| Compound | Method | Remark | Result |
|---|---|---|---|
| gas-phase reaction HfEt4 + H2O → HfEt3(OH) + C2H6 | r²SCAN-D4//PBE0-D3(BJ) | not checked against measurements | ΔH_rxn at 298 K -197.3 kJ/mol |
| the gas-phase reaction BiI3 + H2O → BiI2(OH) + HI | PBE0-D3(BJ) | not checked against measurements | ΔH_rxn at 298 K 105.7 kJ/mol; reaction entropy at 298 K and 1 bar 15 J/(mol K) |
| the gas-phase reaction BH2(NEt2) → BH3 + EtN=CHMe | r²SCAN-D4//PBE0-D3(BJ) | not checked against measurements | ΔH_rxn at 298 K 238.3 kJ/mol |
| abstraction reaction WOCl4 + SiCl3 → WOCl3 + SiCl4 in the gas phase | PBE0-D3(BJ)//ωB97X-D3(BJ) | the same calculation in ωB97M-V missed its lab check on transition metals' reaction enthalpies; strong spin-orbit coupling is left out | Δ_rH(298 K) -160.1 kJ/mol |
| silyl-transfer reaction Al(CH3)2Cl + SiHCl3 → Al(SiCl3)(CH3)Cl + CH4 in the gas phase | CCSD(T)//ωB97X-D3(BJ) | not checked against measurements | Δ_rH(298 K) -1.3 kJ/mol |
| gas-phase silylation MoH2Cp2 + Si2H6 → MoH(SiH3)Cp2 + SiH4 | PW6B95-D3(BJ)//ωB97X-D3(BJ) | not checked against measurements | Δ_rH(298 K) -44.3 kJ/mol |
| abstraction reaction BCl3 + CH3 → BCl2 + CH3Cl in the gas phase | PBE0-D3(BJ)//ωB97X-D3(BJ) | - | Δ_rH(298 K) 139.5 kJ/mol |
| the gas-phase insertion WF6 + SiCl2 → W(SiCl2F)F5 | PBE0-D3(BJ)//ωB97X-D3(BJ) | the same calculation in ωB97M-V missed its lab check on transition metals' reaction enthalpies | Δ_rH(298 K) -121.1 kJ/mol |
| gas-phase reaction SrCp2 + HF → SrCpF + CpH | ωB97M(2)//PBE0-D3(BJ) | not checked against measurements | ΔH_rxn at 298 K 5.4 kJ/mol |
| gas-phase oxidative addition of H2 to IrCl3 to form IrH2Cl3 | PBE0-D3(BJ)//ωB97X-D3(BJ) | the same calculation in ωB97M-V missed its lab check on transition metals' reaction enthalpies; a species has a lower, rearranged form; strong spin-orbit coupling is left out | Δ_rH(298 K) -56.1 kJ/mol |
| gas-phase reaction WCl5 + CH3OH → W(CH3O)Cl4 + HCl | PBE0-D3(BJ)//ωB97X-D3(BJ) | the same calculation in ωB97M-V missed its lab check on transition metals' reaction enthalpies; strong spin-orbit coupling is left out | Δ_rH(298 K) -38.5 kJ/mol |
| gas-phase reaction Zr(MeCp)2Me(OMe) + H2O → Zr(MeCp)Me(OH)(OMe) + MeCpH | ωB97M(2)//PBE0-D3(BJ) | not checked against measurements | ΔH_rxn at 298 K 33.8 kJ/mol |
| the gas-phase reaction TeH(CF3) → Te + CHF3 | ωB97M-V//PBE0-D3(BJ) | not checked against measurements; spin-orbit coupling is treated only roughly | ΔH_rxn at 298 K 42.2 kJ/mol; ΔG (298 K, 1 bar) 10 kJ/mol; ΔG (500 K, 1 bar) -12 kJ/mol; ΔG (700 K, 1 bar) -33 kJ/mol |
| gas-phase reaction TiCp(OMe)3 + SiH4 → TiCpH(OMe)2 + SiH3(OMe) | ωB97M(2)//PBE0-D3(BJ) | not checked against measurements | ΔH_rxn at 298 K 40.0 kJ/mol |
| the gas-phase reaction AsH2(tBu) → As(tBu) + H2 | PBE0-D3(BJ) | not checked against measurements | ΔH_rxn at 298 K 166.5 kJ/mol; reaction entropy at 298 K and 1 bar 119 J/(mol K) |
| gas-phase reaction PtCl2 → PtCl + Cl | r²SCAN-D4//PBE0-D3(BJ) | not checked against measurements; spin-orbit coupling is treated only roughly; the program warned about an electronic state | Δ_rH(298 K) 380.1 kJ/mol |